Calculated properties

Formula  Symmetry  Case  Theory  Remark  Mean density of states in a window of roughly ±0.4 eV centred on E$_{F}$ [states/eV per atom]
Cr$_{2}$GaC MAX phase  P6$_{3}$/mmc, No. 194  point defect Zr$_{\mathrm{Ga}}$, dopant: Zr, 12.5%  PBEsol  -  0.841
trigonal NbW$_{2}$S$_{3}$Se$_{3}$  P3m1, No. 156  -  HSE03  -  0.233
Sc6PtSn2  P31m  neutral Pt interstitial, 27-atom cell  r2SCAN+SOC  -  0.979
Au5Ag4Zn4  P-1  neutral Ag vacancy, 26-atom cell  PBEsol  doubtful  0.305
rhombohedral Mg$_{5}$Y  R32, No. 155  neutral point defect Vac$_{\mathrm{Y}}$, cell size N$_{atoms}$ = 24  r2SCAN  -  0.573
tetragonal Ba$_{2}$Al  I4/mmm, No. 139  point defect Zn$_{\mathrm{Al}}$, 1 out of 9  optB88-vdW  -  0.870
BaAu3Bi3  P63/m  -  r2SCAN  -  0.350
orthorhombic Ca$_{2}$CoC$_{2}$N$_{2}$  Ibam, No. 72  -  optB86b-vdW  -  0.296
2H-TaSe$_{2}$  P6$_{3}$/mmc, No. 194  point defect Pt$_{\mathrm{Ta}}$, 1 out of 8  r2SCAN+D3(BJ)  doubtful: the cells may differ in a second way, such as a distortion that only some of them made, so their differences needn't come from the stated change  0.398
Ni5Cu3In4  P2/m  neutral Cu vacancy (next to 2 Cu, 4 In and 6 Ni), 24-atom cell  r2SCAN  -  0.510
Mg8ScPt6  R-3  neutral C interstitial, 30-atom cell  MS-B86bl  -  0.381
tetragonal AgGa$_{6}$  P4/mmm, No. 123  -  r2SCAN  -  0.344
YSc2Zn  P4/mmm  -  rVV10  -  1.321
orthorhombic Ni$_{5}$Ge$_{2}$  Cccm, No. 66  neutral point defect Ni$_{\mathrm{Ge}}$, cell size N$_{atoms}$ = 28  MS2  -  0.899
CaLa2SnN  P2/m  S substituting for N, 1 in 6  PBEsol  -  0.553
Ti2NbGe2  P4/mbm  -  GAM  -  0.504